First-principles data

| Crystal | Space group | System | Theory | Remark | Result |
|---|---|---|---|---|---|
| Cd5SeS4 | R3m | Tb_Cd defect, site 3a at 0 0 0.8 | HSE06 hybrid DFT | 4f levels left out | (0/+) thermodynamic transition level above the valence band edge 1.69 eV; (0/+) thermodynamic transition level below the conduction band edge 0.02 eV |
| NaCaSiO4H | P21 | Si_i defect | HSE06 hybrid DFT | - | (2+/4+) thermodynamic transition level above the valence band edge 3.07 eV; (2+/4+) thermodynamic transition level below the conduction band edge 3.22 eV |
| rock-salt CaS | Fm-3m | F on S's site | HSE06 hybrid DFT | - | (0/+) thermodynamic transition level above the valence band edge 3.37 eV; (0/+) thermodynamic transition level below the conduction band edge 0.05 eV |
| monoclinic AgSbS2 | C2/c | Eu_Ag defect, site 4e at 0 0.49 0.25 | HSE06 hybrid DFT | further charges may be stable | (0/+) thermodynamic transition level above the valence band edge 1.78 eV; (0/+) thermodynamic transition level below the conduction band edge 0.34 eV |
| Zn2P2S6 | C2/m | interstitial H | r2SCAN+rVV10 with HSE06 band edges | - | (-/+) thermodynamic transition level above the valence band edge 1.66 eV; (-/+) thermodynamic transition level below the conduction band edge 1.52 eV |
| corundum (Al2O3) | - | Mg_Al-Zn_Al pair | HSE06 hybrid DFT | - | (0/+) thermodynamic transition level above the valence band edge 0.40 eV; (0/+) thermodynamic transition level below the conduction band edge 7.71 eV; (-/0) thermodynamic transition level above the valence band edge 0.93 eV; (-/0) thermodynamic transition level below the conduction band edge 7.18 eV; (2-/-) thermodynamic transition level above the valence band edge 1.65 eV; (2-/-) thermodynamic transition level below the conduction band edge 6.46 eV |
| pseudowollastonite-type BaGeO3 | - | H_i defect | HSE06 hybrid DFT | - | (-/+) thermodynamic transition level above the valence band edge 4.13 eV; (-/+) thermodynamic transition level below the conduction band edge 1.29 eV |
| ZnTmCsTe3 | Cmcm | V_Tm defect | HSE06 hybrid DFT | further charges may be stable; 4f levels left out | (-/+) thermodynamic transition level above the valence band edge 0.55 eV; (-/+) thermodynamic transition level below the conduction band edge 1.53 eV; (3-/-) thermodynamic transition level above the valence band edge 1.06 eV; (3-/-) thermodynamic transition level below the conduction band edge 1.03 eV |
| HgAg4Ge2S7 | Cc | V_S defect, site 4a at 0.39 0.19 0.61 | HSE06 hybrid DFT | further charges may be stable | (0/2+) thermodynamic transition level above the valence band edge 0.49 eV; (0/2+) thermodynamic transition level below the conduction band edge 1.14 eV |
| tetragonal SrTiO3 | I4/mcm | Al on Ti's site | HSE06 hybrid DFT | sensitive to the host's soft mode; the perfect host can distort, which the reference lacks | (-/+) thermodynamic transition level above the valence band edge 0.35 eV; (-/+) thermodynamic transition level below the conduction band edge 3.04 eV |
| Sc2CaO4 | Fd-3m | Sc_i defect | DD-RSH-CAM | - | (2+/3+) thermodynamic transition level above the valence band edge 5.81 eV; (2+/3+) thermodynamic transition level below the conduction band edge 1.57 eV |
| Cu2BaO2 | I41/amd | F_O defect | HSE06 hybrid DFT | - | (0/+) thermodynamic transition level above the valence band edge 1.81 eV; (0/+) thermodynamic transition level below the conduction band edge 0.78 eV; (-/0) thermodynamic transition level above the valence band edge 1.95 eV; (-/0) thermodynamic transition level below the conduction band edge 0.63 eV |
| Cd3TeS2 | Fdd2 | Tb_Cd defect, site 16b at 0.0 0.24 0 | r2SCAN+rVV10 with HSE06 band edges | 4f levels left out | (0/+) thermodynamic transition level above the valence band edge 1.65 eV; (0/+) thermodynamic transition level below the conduction band edge 0.02 eV |
| Sr2InNbO6 | P21/c | Li on Sr's site | DD-RSH-CAM | - | (-/+) thermodynamic transition level above the valence band edge 1.84 eV; (-/+) thermodynamic transition level below the conduction band edge 4.69 eV |
| quartz (SiO2) | P3221 | Hf_Si-Zr_Si pair | r2SCAN meta-GGA | - | (0/+) thermodynamic transition level above the valence band edge -0.07 eV; (-/0) thermodynamic transition level above the valence band edge 6.07 eV |
| sulvanite-type VCu3Te4 | P-43m | F_Te defect | r2SCAN+rVV10 with HSE06 band edges | - | (0/+) thermodynamic transition level above the valence band edge 0.36 eV; (0/+) thermodynamic transition level below the conduction band edge 0.74 eV; (-/0) thermodynamic transition level above the valence band edge 0.74 eV; (-/0) thermodynamic transition level below the conduction band edge 0.36 eV |